Relaxed structures from a DFT study of O on P's site at the Ga core of the 30° Shockley partial in GaP (F-43m)

They can include metastable forms and reference structures, such as a clean host or a free molecule. Learned potentials proposed many of the starting structures, and made any amorphous part.

The defect in the dipole's cell (Ga288OP287, charge +1), relaxed in r2SCAN:
576
Lattice="20.6184 -18.908 0.9328 19.5518 18.908 -0.8187 0 0 15.4207" pbc="T T T"
P 12.022 9.042 -0.32
Ga 27.622 9.828 -0.278
P 16.533 5.896 -0.168
P 23.223 5.888 -0.151
Ga 25.442 6.668 -0.207
P 25.413 9.026 -0.203
Ga 14.271 9.807 -0.199
P 14.311 12.168 -0.151
Ga 16.595 3.54 -0.111
Ga 18.764 6.674 -0.141
P 18.741 9.033 -0.147
Ga 20.968 9.816 -0.147
P 20.97 12.176 -0.108
Ga 16.545 12.966 -0.102
Ga 23.19 12.96 -0.14
P 23.209 15.32 -0.066
P 16.597 15.328 -0.018
Ga 18.837 16.133 -0.004
P 12.469 -0.441 0.141
Ga 14.623 0.398 0.051
Ga 12.491 -2.808 0.278
P 28.179 -6.672 0.394
P 30.475 -3.479 0.418
Ga 10.316 -6.06 0.452
Ga 30.426 -5.861 0.535
P 10.344 -3.745 0.458
P 8.07 -6.738 0.572
Ga 5.861 -2.79 0.692
P 5.905 -0.411 0.827
Ga 32.727 -2.721 0.884
Ga 3.757 0.424 0.934
P 39.636 -0.406 1.064
Ga 37.43 0.395 1.121
P 32.875 -0.371 1.243
P 4.058 2.773 1.16
Ga 6.327 3.541 1.224
P 6.385 5.904 1.325
Ga 33.168 3.596 1.433
P 33.204 5.946 1.472
Ga 8.639 6.659 1.508
P 9.212 -0.602 1.618
P 10.983 2.699 1.629
P 30.956 2.881 1.594
Ga 28.761 6.725 1.598
P 28.745 9.071 1.626
Ga 10.898 9.847 1.584
Ga 13.211 3.531 1.738
Ga 26.626 3.512 1.733
P 13.161 5.893 1.671
P 26.567 5.881 1.701
Ga 15.403 6.671 1.75
P 15.392 9.032 1.74
Ga 24.301 9.813 1.733
P 28.9 -0.4 1.849
P 17.72 2.748 1.839
P 24.411 2.74 1.816
Ga 19.943 3.532 1.841
P 19.883 5.889 1.792
Ga 22.106 6.673 1.777
P 22.08 9.031 1.775
Ga 17.627 9.818 1.782
P 17.644 12.179 1.826
P 24.295 12.17 1.769
Ga 19.873 12.969 1.834
Ga 24.54 0.383 1.901
P 19.917 15.33 1.918
Ga 22.144 16.13 1.893
P 15.645 -0.397 2.032
P 22.328 -0.406 1.951
Ga 11.303 0.374 1.996
Ga 17.856 0.393 1.984
P 18.008 -16.145 2.122
Ga 20.232 -15.346 2.092
P 20.246 -3.544 2.092
Ga 15.774 -2.757 2.129
Ga 22.474 -2.761 2.078
P 20.296 -12.985 2.166
Ga 15.866 -12.184 2.221
Ga 22.527 -12.199 2.178
P 15.87 -9.828 2.244
P 22.551 -9.836 2.204
Ga 24.786 -9.055 2.249
Ga 18.091 -9.045 2.203
P 18.07 -6.686 2.186
P 24.782 -6.692 2.219
Ga 20.292 -5.903 2.167
P 13.57 -3.562 2.222
P 26.984 -3.542 2.175
Ga 29.206 -2.709 2.223
Ga 30.946 0.625 2.227
Ga 13.613 -5.922 2.263
Ga 27.017 -5.904 2.288
Ga 9.188 -2.891 2.311
P 29.282 -9.867 2.402
Ga 11.421 -9.078 2.369
P 11.405 -6.727 2.399
P 31.545 -6.681 2.489
Ga 6.957 -5.96 2.513
P 6.971 -3.608 2.567
Ga 7.212 0.39 2.635
Ga 33.798 -5.923 2.686
P 33.856 -3.562 2.786
Ga 36.116 -2.779 2.854
P 2.73 -0.408 2.866
Ga 0.532 0.403 2.922
P 36.341 -0.42 3.038
Ga 34.152 0.364 3.132
P 7.498 2.71 3.14
P 34.25 2.753 3.324
Ga 32.101 6.72 3.419
Ga 9.778 3.445 3.484
Ga 29.889 3.699 3.529
P 9.774 5.836 3.467
P 29.861 6.02 3.528
P 12.017 9.042 3.539
Ga 12.013 6.662 3.576
Ga 25.448 6.679 3.632
P 25.42 9.037 3.644
Ga 27.635 9.834 3.571
P 14.346 2.747 3.71
P 27.728 2.761 3.67
Ga 23.286 3.532 3.736
P 16.528 5.887 3.692
P 23.231 5.89 3.697
Ga 18.762 6.671 3.716
P 18.742 9.032 3.711
Ga 14.261 9.821 3.654
Ga 20.971 9.818 3.71
P 14.283 12.189 3.693
P 20.982 12.181 3.75
Ga 23.207 12.969 3.716
Ga 27.791 0.384 3.776
P 21.074 2.744 3.772
Ga 16.587 3.528 3.75
Ga 16.526 12.968 3.755
P 23.251 15.335 3.792
P 19.001 -0.402 3.899
P 25.601 -0.402 3.873
Ga 14.471 0.395 3.933
Ga 21.205 0.388 3.868
P 16.574 15.329 3.853
Ga 18.814 16.13 3.86
P 21.331 -16.139 4.015
Ga 23.57 -15.342 4.027
P 23.582 -3.551 4.04
P 16.901 -3.548 4.049
Ga 19.113 -2.759 4.008
P 12.228 -0.416 4.041
Ga 16.905 -15.348 4.067
P 16.963 -12.985 4.133
P 23.64 -12.981 4.109
Ga 19.185 -12.196 4.102
P 19.2 -9.834 4.129
Ga 21.427 -9.051 4.127
P 21.411 -6.69 4.106
Ga 16.955 -5.907 4.115
Ga 23.64 -5.91 4.126
Ga 12.439 -2.771 4.138
Ga 25.804 -2.75 4.05
Ga 25.883 -12.202 4.174
P 25.916 -9.834 4.191
Ga 14.762 -9.052 4.184
P 14.741 -6.697 4.175
P 28.172 -6.669 4.246
P 30.451 -3.449 4.224
P 12.55 -9.846 4.265
Ga 28.159 -9.05 4.3
Ga 10.262 -5.903 4.316
P 10.221 -3.511 4.329
P 8.063 -6.72 4.426
Ga 30.411 -5.839 4.362
Ga 5.932 -2.789 4.544
P 6.184 -0.421 4.638
Ga 32.736 -2.728 4.701
Ga 31.01 0.633 4.704
Ga 3.936 0.396 4.757
P 39.582 -0.409 4.94
Ga 37.386 0.4 5.007
P 4.088 2.76 5.007
P 33.055 -0.408 5.077
Ga 6.345 3.531 5.065
P 6.394 5.899 5.168
Ga 33.188 3.612 5.271
P 33.211 5.958 5.33
P 30.989 2.874 5.409
Ga 8.643 6.662 5.355
Ga 10.893 9.865 5.436
P 10.941 2.678 5.511
P 13.146 5.888 5.538
Ga 28.757 6.742 5.478
P 28.744 9.084 5.49
Ga 13.19 3.515 5.607
Ga 26.592 3.569 5.57
P 19.889 5.887 5.645
P 26.553 5.921 5.559
Ga 15.393 6.668 5.604
Ga 22.112 6.668 5.629
P 15.383 9.032 5.59
P 22.082 9.026 5.629
Ga 17.622 9.816 5.637
Ga 24.303 9.802 5.588
P 24.292 12.159 5.629
P 29.049 -0.325 5.685
P 17.73 2.746 5.691
P 24.392 2.756 5.673
Ga 19.952 3.529 5.694
P 17.639 12.179 5.677
Ga 19.87 12.969 5.685
Ga 22.142 16.136 5.738
P 15.67 -0.404 5.828
P 22.289 -0.403 5.823
Ga 17.875 0.391 5.805
Ga 24.483 0.401 5.776
P 19.91 15.331 5.771
Ga 22.426 -2.758 5.934
P 17.998 -16.141 5.983
Ga 20.225 -15.342 5.952
P 20.293 -12.981 6.023
Ga 22.523 -12.191 6.035
P 18.067 -6.686 6.048
Ga 20.289 -5.906 6.028
P 13.577 -3.566 6.043
P 20.215 -3.548 5.955
P 26.973 -3.518 6.017
Ga 15.782 -2.762 5.969
Ga 29.198 -2.657 6.014
Ga 11.173 0.367 6.047
Ga 15.873 -12.179 6.076
P 15.872 -9.824 6.105
P 22.55 -9.829 6.06
Ga 18.091 -9.044 6.062
Ga 24.786 -9.05 6.105
P 24.781 -6.683 6.072
Ga 13.619 -5.925 6.103
Ga 27.014 -5.888 6.135
Ga 11.423 -9.079 6.193
P 11.41 -6.731 6.191
P 29.282 -9.863 6.253
P 31.528 -6.659 6.336
Ga 6.953 -5.973 6.38
Ga 9.157 -2.887 6.378
Ga 33.782 -5.911 6.545
P 6.949 -3.625 6.46
P 33.812 -3.546 6.655
Ga 36.08 -2.766 6.72
P 2.762 -0.401 6.659
Ga 0.558 0.403 6.734
Ga 7.081 0.412 6.689
P 36.271 -0.404 6.929
Ga 34.071 0.429 7.039
P 7.461 2.743 7.018
P 9.154 -0.594 7.064
P 34.237 2.789 7.189
P 9.766 5.858 7.327
Ga 32.096 6.727 7.277
Ga 9.756 3.471 7.354
Ga 29.895 3.608 7.358
P 29.876 5.961 7.375
Ga 12.003 6.69 7.438
P 12.003 9.083 7.407
Ga 27.624 9.83 7.432
Ga 27.826 0.497 7.518
P 27.695 2.826 7.502
P 16.536 5.896 7.543
Ga 25.441 6.672 7.506
P 25.414 9.029 7.508
Ga 14.261 9.825 7.507
P 14.286 12.19 7.537
P 14.373 2.745 7.559
P 21.069 2.743 7.636
Ga 16.599 3.539 7.6
Ga 23.283 3.534 7.603
P 23.224 5.889 7.56
Ga 18.768 6.673 7.568
P 18.743 9.032 7.563
Ga 20.971 9.813 7.563
P 20.971 12.173 7.602
Ga 16.527 12.973 7.606
Ga 23.192 12.956 7.57
P 23.211 15.317 7.646
P 25.641 -0.372 7.692
Ga 21.172 0.386 7.741
P 16.55 15.333 7.713
Ga 18.808 16.134 7.719
P 18.962 -0.4 7.767
Ga 14.626 0.398 7.762
P 21.338 -16.139 7.863
Ga 16.906 -15.344 7.93
Ga 23.578 -15.343 7.872
P 16.884 -3.543 7.913
P 23.548 -3.547 7.884
Ga 19.1 -2.756 7.877
Ga 25.74 -2.725 7.852
P 12.471 -0.441 7.852
P 16.964 -12.981 7.992
P 23.644 -12.981 7.957
Ga 19.187 -12.194 7.961
Ga 25.889 -12.209 8.022
P 19.205 -9.833 7.986
P 25.916 -9.837 8.045
Ga 14.752 -9.048 8.041
Ga 21.432 -9.049 7.986
P 14.726 -6.69 8.034
P 21.418 -6.688 7.964
Ga 16.944 -5.903 7.973
Ga 23.648 -5.908 7.984
Ga 12.494 -2.808 7.988
P 12.531 -9.825 8.123
P 28.162 -6.671 8.095
P 30.429 -3.45 8.063
Ga 28.157 -9.054 8.152
Ga 10.318 -6.059 8.162
Ga 30.389 -5.843 8.222
P 10.347 -3.744 8.168
P 8.072 -6.738 8.283
Ga 5.862 -2.789 8.403
P 5.906 -0.411 8.538
Ga 32.69 -2.68 8.574
Ga 3.759 0.427 8.646
P 39.635 -0.406 8.781
Ga 37.431 0.394 8.838
P 32.88 -0.35 8.93
P 4.061 2.777 8.872
Ga 6.33 3.549 8.936
P 6.389 5.916 9.035
Ga 33.171 3.598 9.153
P 33.206 5.947 9.188
Ga 8.642 6.674 9.221
P 9.214 -0.601 9.329
P 10.985 2.701 9.339
P 30.951 2.902 9.296
Ga 28.761 6.731 9.314
P 28.745 9.076 9.34
Ga 10.879 9.915 9.317
Ga 28.847 -2.526 9.404
Ga 13.212 3.534 9.447
P 13.162 5.899 9.378
P 26.561 5.902 9.427
P 15.389 9.04 9.442
Ga 24.303 9.81 9.446
P 28.853 -0.258 9.502
P 24.402 2.752 9.536
Ga 26.61 3.542 9.473
P 19.886 5.888 9.503
Ga 15.403 6.677 9.456
Ga 22.109 6.671 9.49
P 22.082 9.029 9.486
Ga 17.626 9.819 9.489
P 17.639 12.181 9.529
P 24.297 12.167 9.48
Ga 19.87 12.968 9.541
Ga 24.519 0.398 9.622
P 17.723 2.747 9.55
Ga 19.947 3.531 9.554
P 19.914 15.329 9.624
Ga 22.142 16.131 9.6
P 15.648 -0.399 9.743
P 22.316 -0.402 9.671
Ga 11.304 0.375 9.706
Ga 17.859 0.392 9.698
P 18.007 -16.146 9.837
Ga 20.232 -15.345 9.806
P 20.233 -3.544 9.815
P 26.851 -3.546 9.848
Ga 15.777 -2.758 9.843
Ga 22.453 -2.755 9.815
P 20.298 -12.983 9.879
Ga 15.868 -12.183 9.934
Ga 22.53 -12.196 9.891
P 22.556 -9.832 9.917
Ga 18.091 -9.045 9.915
P 18.069 -6.686 9.898
P 24.789 -6.684 9.935
Ga 20.291 -5.903 9.883
P 13.573 -3.561 9.933
Ga 30.967 0.648 9.916
P 15.871 -9.827 9.957
Ga 24.791 -9.05 9.963
Ga 13.614 -5.921 9.974
Ga 27.032 -5.91 10.001
Ga 9.19 -2.89 10.021
P 29.283 -9.842 10.113
Ga 11.422 -9.075 10.081
P 11.406 -6.726 10.11
P 31.51 -6.567 10.231
Ga 6.959 -5.961 10.224
P 6.974 -3.608 10.276
Ga 7.214 0.392 10.345
Ga 33.789 -5.915 10.382
P 33.737 -3.561 10.521
Ga 36.05 -2.776 10.593
P 2.73 -0.407 10.577
Ga 0.533 0.406 10.635
P 36.327 -0.424 10.752
P 7.499 2.713 10.849
Ga 34.124 0.316 10.864
P 34.236 2.721 11.044
Ga 32.1 6.719 11.133
Ga 9.779 3.448 11.193
Ga 29.89 3.698 11.244
P 9.776 5.842 11.176
P 29.86 6.018 11.242
P 12.018 9.055 11.24
Ga 12.013 6.669 11.279
Ga 27.634 9.834 11.286
P 14.348 2.745 11.415
P 27.734 2.748 11.391
P 16.529 5.889 11.398
P 23.23 5.891 11.415
Ga 18.762 6.671 11.425
Ga 25.448 6.68 11.361
P 18.743 9.032 11.417
P 25.419 9.037 11.364
Ga 14.265 9.827 11.359
Ga 20.972 9.817 11.419
P 14.282 12.195 11.394
Ga 23.207 12.969 11.424
Ga 27.787 0.366 11.514
P 21.073 2.745 11.49
Ga 16.587 3.529 11.459
Ga 23.286 3.534 11.462
P 20.982 12.18 11.455
Ga 16.526 12.965 11.461
P 23.255 15.334 11.496
P 19.002 -0.402 11.616
P 25.596 -0.399 11.59
Ga 14.472 0.393 11.642
Ga 21.206 0.39 11.593
P 16.57 15.325 11.554
Ga 18.812 16.132 11.562
P 21.336 -16.134 11.727
Ga 23.577 -15.331 11.738
Ga 19.113 -2.759 11.734
Ga 16.893 -15.363 11.781
P 16.959 -12.994 11.845
P 23.653 -12.966 11.821
Ga 19.182 -12.2 11.813
P 19.201 -9.836 11.84
Ga 21.429 -9.05 11.84
P 21.415 -6.688 11.819
Ga 16.955 -5.907 11.827
Ga 23.646 -5.909 11.846
P 16.901 -3.548 11.767
P 23.598 -3.549 11.765
Ga 12.439 -2.771 11.848
Ga 25.82 -2.735 11.811
P 12.229 -0.417 11.751
Ga 25.899 -12.177 11.886
P 25.946 -9.797 11.904
Ga 14.761 -9.052 11.896
P 14.74 -6.698 11.886
P 12.549 -9.847 11.977
Ga 28.199 -8.989 12.013
P 28.248 -6.569 11.97
Ga 10.262 -5.903 12.027
P 10.221 -3.511 12.039
P 8.063 -6.72 12.138
Ga 30.515 -5.661 12.197
Ga 5.934 -2.789 12.251
P 6.185 -0.421 12.346
Ga 31.008 0.625 12.395
O 30.747 -3.703 12.512
Ga 32.611 -2.894 12.517
Ga 3.939 0.399 12.465
P 39.576 -0.408 12.649
Ga 37.375 0.396 12.722
P 4.09 2.763 12.716
P 32.993 -0.514 12.788
Ga 6.347 3.535 12.774
P 6.397 5.905 12.878
Ga 33.185 3.603 12.984
P 33.209 5.949 13.041
P 30.989 2.858 13.118
Ga 8.645 6.668 13.063
Ga 10.904 9.85 13.147
P 10.941 2.676 13.219
P 13.149 5.88 13.236
Ga 28.756 6.735 13.194
P 28.743 9.078 13.203
P 29.118 -0.463 13.335
Ga 13.191 3.509 13.311
Ga 26.611 3.535 13.307
P 26.559 5.896 13.28
Ga 15.394 6.666 13.31
Ga 22.109 6.67 13.343
P 15.386 9.031 13.295
P 22.079 9.027 13.341
Ga 17.624 9.814 13.344
Ga 24.3 9.806 13.302
P 24.29 12.162 13.34
P 17.727 2.747 13.401
P 24.401 2.747 13.392
Ga 19.949 3.531 13.408
P 19.886 5.889 13.357
P 17.643 12.176 13.381
Ga 19.873 12.968 13.391
Ga 22.149 16.136 13.44
P 15.669 -0.404 13.539
P 22.302 -0.407 13.542
Ga 17.872 0.392 13.518
Ga 24.5 0.391 13.512
P 19.921 15.331 13.467
P 17.996 -16.146 13.694
Ga 20.224 -15.342 13.662
P 20.294 -12.981 13.733
Ga 22.526 -12.189 13.745
Ga 20.291 -5.904 13.74
P 20.235 -3.546 13.674
P 27.114 -3.53 13.698
Ga 15.778 -2.762 13.682
Ga 22.457 -2.762 13.672
Ga 29.461 -2.82 13.719
Ga 15.87 -12.184 13.787
P 15.871 -9.827 13.816
P 22.557 -9.826 13.769
Ga 18.091 -9.045 13.773
Ga 24.795 -9.045 13.817
P 18.068 -6.686 13.758
P 24.795 -6.681 13.786
Ga 13.617 -5.926 13.814
P 13.575 -3.567 13.755
Ga 11.172 0.365 13.756
Ga 11.421 -9.081 13.904
P 11.408 -6.732 13.902
Ga 27.028 -5.888 13.856
P 29.289 -9.853 13.964
P 31.572 -6.675 14.081
Ga 6.951 -5.972 14.091
Ga 9.156 -2.888 14.088
P 6.948 -3.624 14.17
Ga 33.822 -5.937 14.284
P 33.854 -3.583 14.397
Ga 36.105 -2.767 14.426
P 2.763 -0.4 14.365
Ga 0.559 0.403 14.441
Ga 7.081 0.41 14.398
P 36.251 -0.406 14.637
Ga 34.025 0.388 14.747
P 7.46 2.74 14.726
P 9.153 -0.595 14.775
P 34.228 2.761 14.895
P 9.766 5.852 15.033
Ga 32.091 6.721 14.986
Ga 9.754 3.467 15.061
Ga 29.897 3.581 15.076
P 29.876 5.94 15.086
Ga 12.011 6.663 15.139
P 27.731 2.716 15.209
Ga 27.918 0.345 15.259
P 14.369 2.744 15.268
P 21.068 2.742 15.346
Ga 23.284 3.531 15.315
P 25.685 -0.407 15.404
P 18.963 -0.4 15.477
Ga 21.176 0.385 15.452
P 21.34 -16.139 15.571
Ga 16.896 -15.355 15.638
Ga 23.579 -15.343 15.581
P 16.885 -3.543 15.622
P 23.64 -3.544 15.593
Ga 19.101 -2.757 15.586
Ga 25.89 -2.754 15.598
P 16.96 -12.989 15.701
P 23.645 -12.982 15.666
Ga 19.183 -12.198 15.67
Ga 25.89 -12.21 15.734
P 19.205 -9.835 15.694
Ga 21.433 -9.048 15.694
P 14.724 -6.692 15.743
P 21.423 -6.686 15.671
Ga 16.943 -5.904 15.683
Ga 23.654 -5.903 15.694
P 12.528 -9.83 15.832
P 25.921 -9.839 15.755
Ga 14.749 -9.051 15.751
Ga 28.162 -9.051 15.868
